| crystal | space group | system | method | remark | result |
|---|---|---|---|---|---|
| zinc-blende GaP | F-43m | As on Ga's site, charge +2, atom: P with 1 As at 2.35 Å and 3 Ga at 2.42 Å, 2.4 Å from the defect | HSE06 ΔSCF on r2SCAN geometries | such values missed their lab check, which had only other elements; metastable, as the same atoms form a lower defect; one k-point can split like atoms by about 0.3 eV | binding-energy shift of the P 2p photoemission peak from its position in the defect-free material 1.43 eV |
| ZnSe | - | gold substituting for zinc (AuZn), most stable geometry for each charge state | DD-r2SCAN | not checked against measurements | Ω<sub>rel</sub> at q = 0 5.4 Å^3; lowest (most negative or least positive) strain derivative of the formation energy among defect orientations, (001) biaxial tension, q = 0 -79 meV/%; upper bound over defect orientations of the formation energy change per unit tensile biaxial strain in the (001) plane, defect charge 0 11 meV/%; strain derivative of the defect formation energy for uniaxial stress along [110] (tensile strain positive), charge state 0, minimum over defect orientations -40 meV/%; dE_f/dε for uniaxial stress ∥ [110] (ε > 0 in tension, q = 0, max. over orientations) 6 meV/% |
| reaction Cu(hfac)(vtms)* → Cu(hfac)* + vtms* on Al-terminated θ-CuAl2(001) precovered with 21.9 Cu per nm² | - | 1.83 nm² cell, hfac: hexafluoroacetylacetonate, vtms: vinyltrimethylsilane, SiC5H12 | harmonic transition-state theory on RPBE//rev-vdW-DF2 | the surface itself rearranges; counts from the reactant's rearranged layer; the layer is metastable; may be too fast, as any rise to the separated fragments isn't counted | common logarithm of the reaction probability per molecule striking the surface from the gas at 300 °C -11.7 |
| Si(100)-(2×1), with one H on each dimer atom | - | reaction Si-H* + Ti(OMe)4 → Si-Ti(OMe)3* + MeOH (ligand exchange on a hydrogen-ended surface), 1.18 nm² cell | r2SCAN+rVV10 | - | ZPE correction to the activation energy relative to the adsorbed state -0.01 eV; vibrational zero-point contribution to the saddle-point energy relative to the reactants at infinite separation 0.00 eV; ZPE correction to the pre-reaction adsorption energy 0.01 eV; ΔZPVE from isolated reactants to isolated products 0.07 eV |